At the DFT-r2SCAN level, an O atom (bonded to 3 Ga; 2.63 Å from the defect) at interstitial H (charge -1; as H on metal; nearest metals Ga at 1.6 Å, Ga at 2.1 Å, In at 2.9 Å, Ga at 3.0 Å and Ga at 3.0 Å) in In-Ga-O in the amorphous phase (In:Ga at. ratio 1:5) (remark: such values missed their lab check; a learned potential made the glass; usually not the lowest form at this charge) shows a ¹⁷O quadrupolar coupling constant C_Q of 5.65 MHz and an asymmetry parameter η of the electric field gradient tensor of 0.46.
At the r²SCAN ΔSCF on r²SCAN+rVV10 geometries level, a Hf atom (bonded to 4 I, and to 2 O of the surface) of intact adsorbed HfI4 on clean monoclinic ZrO2(-111) surface (at a coverage of 0.75/nm²) (remark: its lab check passed, but had no case like this; its calibration, in a metal, may not carry over; less sure for a transition metal in a compound) shows a Hf 4f7/2 core-level binding energy (CLBE, from the surface's pre-adsorption vacuum level, aligned to one measured peak) of 21.66 eV.
At the RPBE level, an isolated Sb atom adsorbed at the B-type ledge of Ag(111) (triangular microfacet geometry) shows a relative energy of the lower-edge step site (terrace = 0) of -0.489 eV.
At the HSE06 on r²SCAN geometries level, an O atom (bonded to 3 Ga; 3.75 Å from the defect) at an O vacancy holding two H (charge +2; as one H on metal and a hydroxyl; the missing O was bonded to 3 Ga; nearest metals Ga at 1.7 Å, Ga at 2.1 Å, Ga at 2.9 Å, Ga at 3.3 Å and Ga at 3.4 Å) in amorphous Ga2O3 (remark: such values missed their lab check; a learned potential made the glass) shows a ¹⁷O quadrupolar coupling constant C_Q of 6.28 MHz.
According to DFT-r2SCAN, the F-43m ZnSe host with sodium incorporated at 3.12% of the zinc lattice positions (6.9×10²⁰ cm⁻³) (neutral dopants on a regular lattice, r2SCAN cell of the dopant-free crystal, SOC off) (remark: not checked against measurements) has a Fermi energy measured down from the top of the valence band in the dopant-free host with as many holes and a uniform neutralizing background of 0.143 eV.
According to LAK on r²SCAN geometries, an O atom (neighbours In at 2.02 Å (which has 4 O), In at 2.17 Å (6 O), In at 2.18 Å (6 O); 3.15 Å from the defect) at an O vacancy with one H 2.3 Å away (charge 0; as H on metal; the missing O was bonded to 3 In and 1 Zn; the metals nearest to the vacant site are In at 1.9 Å, In at 2.0 Å, In at 2.7 Å, Zn at 2.7 Å and In at 3.4 Å) in amorphous phase of In-Ga-Zn-O with 5:1:3 cation stoichiometry (remark: a learned potential made the glass; the structure isn't a minimum in HSE06; this form is never the stable one in HSE06) has a l = 0 component of the spin population in the atom's PAW augmentation sphere of 0.005 electrons and a n_p↑ − n_p↓ within the atomic PAW sphere of 0.066 electrons.
According to LDA on r²SCAN+rVV10 geometries, a free-standing fluorite (Fm-3m) CeO2(100) slab with 6 cation layers (Cl substituted for O at 2 Cl per O, 1 O replaced per 29 Å² on each face) (remark: not checked against measurements) has an E_surf (mean of both faces, relative to the crystal and free HCl and H2O at 0 K) of 0.57 J/m2, an energy relative to the bulk cubic (fluorite, Fm-3m) phase and free HCl and H2O at 0 K of 175.6 meV per cation, a reaction energy relative to the bare film per O replaced by 2 Cl, consuming HCl and releasing H2O (negative if favorable) of -2.462 eV and an absolute electrostatic potential energy difference between the vacuum regions on either side of the slab of 0.00 eV.
At the r²SCAN+rVV10 level, the reaction Si-OH + CH3OH → Si-OCH3 + H2O of one molecule with one Si-OH bond in amorphous SiO2 with one OH group per six Si atoms (Si36O75H6 model) (scissile bond 1.61 Å, one site picked for a low-lying TS, Si reaction center bound to 4 O, departing O bound to 1 H and 1 Si at 120° from the scissile bond) (remark: barely checked against measurements; the glass is a bond-switching model; probably about 0.2 eV too low, to judge by coupled cluster on molecules) shows a reaction barrier measured from the free molecule and the empty glass of 0.43 eV and an E_TS − E(lowest state of the molecule beside the bond) of 0.92 eV.
At the r²SCAN+rVV10 level, a surface O atom (bonded to Ga, and to Si of the adsorbate; 0.9 Å below the adsorbate-free surface's top heavy atom) beside the adsorbed product of the step O-Si(OEt)3* + H2O → O-Si(OH)(OEt)2* + EtOH (earlier: Si(OEt)4 binds at O-H and loses OEt as EtOH) on amorphous InGaZnO4 with a surface OH density of 6.9 nm⁻² (at a coverage of 0.86/nm²) (remark: one small patch, and a learned potential made the glass; the surface is metastable, as it has a lower form; the product may have lower forms) shows a bond length d(O-Ga) of 1.79 Å and an oxygen–silicon bond distance to the adsorbate of 1.60 Å.
According to DFT-r2SCAN, a Ga atom (with a share of the trapped electrons; neighbours O at 1.84, 1.89 and 1.96 Å; nearest metal Zn at 2.52 Å; 1.59 Å from the defect) at an O vacancy holding one H (charge -1; as H on metal; the missing O was bonded to 1 Ga and 2 Zn; nearest metals Zn at 1.4 Å, Ga at 1.6 Å, Zn at 2.3 Å, Zn at 3.2 Å and Zn at 3.3 Å) in Ga-Zn-O in the amorphous phase (Ga:Zn at. ratio 1:2) (remark: not checked against measurements; a learned potential made the glass; metals trap two of the electrons, and in HSE06 such forms are almost never as stable as charge +1; without the cell's charged background, about 0.2 eV higher per unit of positive charge; with the core hole its sign may differ) has a Ga 1s binding energy shift in the initial-state approximation, relative to the Ga mean in the pristine film of -0.59 eV and an initial-state ΔBE(Ga 1s) vs. the same atom without the defect of 0.17 eV.
According to rev-vdW-DF2 with spin-orbit coupling, an antiparallel two-layer stack with ZrSe2 below, CdCl2 above and atomic planes ordered AbC BaC from the bottom up (site letters run upward, cations lowercase and anions uppercase, layers constrained to equal in-plane lattice constants) (remark: not checked against measurements) has a vacuum-aligned VBM at Γ (upper-side vacuum) of -5.605 eV, a fraction of the VBM state localized on layer 1 from the bottom of 100 %, a fraction of the VBM state localized on layer 2 from the bottom of 0.00 %, an E_CBM at M w.r.t. the vacuum above the top surface of -5.288 eV, a share of the CBM partial charge density in layer 1 from the bottom of 99 % and a share of the CBM partial charge density in layer 2 from the bottom of 1 %.
At the r²SCAN on r²SCAN+rVV10 geometries level, a surface Si atom (bonded to 3 N, and to N of the adsorbate; 0.3 Å above the adsorbate-free surface's top heavy atom) beside intact adsorbed HNMe2 on bare β-Si3N4(10-10) (coverage 0.76 per nm²) (remark: a bond of the surface opens) shows a Si Bader charge (ground state) of 3.08 e and a Bader charge of Si with the core hole (hole charge included) of 3.07 e.